Computed values

Q: What does DFT-LDA give for a 2D sheet of ordered In0.375Ga0.625Se (remark: doubtful)?
A: The hole effective mass (harmonic mean over directions) is 4.015 m₀.

Task: estimate the rev-vdW-DF2 result for monoclinic ordered Sn0.5Ge0.5S0.25Se0.5Te0.25 in Pm.
Answer: hole effective mass (harmonic mean over directions) 0.712 m₀